Compound; Space group; System; Method; Remark; Result
diamond cubic Si; Fd-3m; Ga on Si's site next to interstitial Cr, in its lowest form at each charge; r²SCAN; -; "relaxation volume (charge 0) 9.5 Å³; slope of the formation energy with tensile biaxial strain in the (001) plane (charge 0) -73 meV/%; slope of the formation energy with tensile strain under uniaxial stress along [110] (charge 0, minimum over orientations) -36 meV/%; slope of the formation energy with tensile strain under uniaxial stress along [110] (charge 0, maximum over orientations) -32 meV/%"
4H-carborundum; P63mc, No. 186; complex formed by sulfur at the carbon position and oxygen at the carbon position, ground-state structure at each charge state q; HSE; not checked against measurements; "relaxation volume (charge +1, Fermi level at the valence band top) 11.3 Å³; relaxation volume (charge +1, Fermi level at the conduction band bottom) 11.6 Å³; slope of the formation energy with tensile biaxial strain in the (001) plane (charge +1, Fermi level at the valence band top) -346 meV/%; slope of the formation energy with tensile strain under uniaxial stress along [100] (charge +1, Fermi level at the valence band top, minimum over orientations) -250 meV/%; slope of the formation energy with tensile strain under uniaxial stress along [100] (charge +1, Fermi level at the valence band top, maximum over orientations) -56 meV/%"
monoclinic hafnium(IV) oxide; -; complex formed by yttrium at the hafnium position and lutetium at the hafnium position, ground-state structure at each charge state q; HSE; not checked against measurements; "relaxation volume (charge 0) 11.4 Å³; slope of the formation energy with tensile biaxial strain in the (001) plane (charge 0) -263 meV/%; slope of the formation energy with tensile strain under uniaxial stress along [100] (charge 0) -120 meV/%"
wurtzite GaN; P63mc; Ca on Ga's site next to Mn on Ga's site, in its lowest form at each charge; r²SCAN; not checked against measurements; "relaxation volume (charge 0) 9.8 Å³; slope of the formation energy with tensile biaxial strain in the (001) plane (charge 0) -258 meV/%; slope of the formation energy with tensile strain under uniaxial stress along [100] (charge 0, minimum over orientations) -114 meV/%; slope of the formation energy with tensile strain under uniaxial stress along [100] (charge 0, maximum over orientations) -73 meV/%"
beta-gallium sesquioxide; C2/m, No. 12; complex formed by magnesium at the gallium position and aluminum at the gallium position, ground-state structure at each charge state q; HSE; not checked against measurements; "relaxation volume (charge -1, Fermi level at the valence band top) -0.4 Å³; relaxation volume (charge -1, Fermi level at the conduction band bottom) -7.8 Å³; slope of the formation energy with tensile biaxial strain in the (001) plane (charge -1, Fermi level at the valence band top) 1 meV/%; slope of the formation energy with tensile strain under uniaxial stress along [100] (charge -1, Fermi level at the valence band top) -2 meV/%"
zinc-blende gallium monoarsenide; F-43m, No. 216; complex formed by oxygen at the arsenic position and antisite gallium on the arsenic sublattice, ground-state structure at each charge state q; DD-r2SCAN; -; "relaxation volume (charge -1, Fermi level at the valence band top) -11.7 Å³; relaxation volume (charge -1, Fermi level at the conduction band bottom) -29.9 Å³; slope of the formation energy with tensile biaxial strain in the (001) plane (charge -1, Fermi level at the valence band top, minimum over orientations) 47 meV/%; slope of the formation energy with tensile biaxial strain in the (001) plane (charge -1, Fermi level at the valence band top, maximum over orientations) 95 meV/%; slope of the formation energy with tensile strain under uniaxial stress along [110] (charge -1, Fermi level at the valence band top, minimum over orientations) -15 meV/%; slope of the formation energy with tensile strain under uniaxial stress along [110] (charge -1, Fermi level at the valence band top, maximum over orientations) 65 meV/%"
θ-aluminum(III) oxide; -; complex formed by silicon at the aluminum position and nitrogen at the oxygen position, ground-state structure at each charge state q; HSE; not checked against measurements; "relaxation volume (charge +1, Fermi level at the valence band top) 0.4 Å³; relaxation volume (charge +1, Fermi level at the conduction band bottom) 7.7 Å³"
rutile germanium(IV) oxide; P42/mnm, No. 136; sulfur in an interstitial position, in the energetically most favorable arrangement on its migration route; GGA-PBEsol; "a rival form or path lies close; not checked against measurements"; "relaxation volume (charge +2, Fermi level at the valence band top) 19.9 Å³; relaxation volume (charge +2, Fermi level at the conduction band bottom) 36.4 Å³"
Ag; Fm-3m; C trapped at a vacancy, C next to 6 Ag; r²SCAN; rough, from a coarse k-mesh; relaxation volume 2.3 Å³
quartz (silicon(IV) oxide); P3221, No. 154; complex formed by nitrogen at the oxygen position and hafnium at the silicon position, ground-state structure at each charge state q; HSE; "the pair may not be bound; not checked against measurements"; relaxation volume (charge 0) 25.9 Å³